Compound; System; Method; Remark; Result
a-SiO2 with OH coverage of 4.1 nm⁻²; "N atom (in a molecule with no bond to the surface; bonded to H and 2 C; accepting an H bond from O) of intact adsorbed HNEt2, coverage 0.69 per nm²"; r2SCAN+rVV10; "one small patch, and a learned potential made the glass; the surface is metastable, as it has a lower form; at best metastable, as a reacted form is lower"; "bond length N-H 1.02 Å; bond length N-C 1.48 Å; hydrogen-bond length from H to its acceptor (accepted from O) 1.52 Å; height above the adsorbate-free surface's top heavy atom -0.1 Å"
OH-terminated m-ZrO2(-111) (4.5 bridging OH nm⁻²); N atom (bonded to H and 2 C, and to Zr of the surface) of intact adsorbed HNMe2, coverage 0.75 per nm²; r2SCAN+rVV10; -; "bond length N-H 1.02 Å; bond length N-C 1.47 Å; bond length N-Zr (to the surface) 2.46 Å; height above the adsorbate-free surface's top heavy atom 0.9 Å"
GaN(10-10) (clean surface); "surface N atom (bonded to H and 3 Ga; level with the adsorbate-free surface's top heavy atom) beside reacted iPrOH (split into C3H7O (on Ga) and H (on N)), coverage 1.01 per nm²"; r2SCAN+rVV10; other products may be lower; "bond length N-H 1.02 Å; shortest bond length N-Ga 1.93 Å; longest bond length N-Ga 1.96 Å"
a-HfO2 with OH coverage of 6.7 nm⁻²; "N atom (in C6H19AlN3; bonded to H, 2 C and Al; donating an H bond to O) of reacted Al(NMe2)3 (turned into C6H19AlN3 (with H from the slab, on Hf and O)), coverage 0.84 per nm²"; r2SCAN+rVV10; "one small patch, and a learned potential made the glass; other products may be lower"; "bond length N-H 1.05 Å; shortest bond length N-C 1.47 Å; longest bond length N-C 1.48 Å; bond length N-Al 1.96 Å; hydrogen-bond length from H to its acceptor (donated to O) 1.65 Å; height above the adsorbate-free surface's top heavy atom 0.9 Å"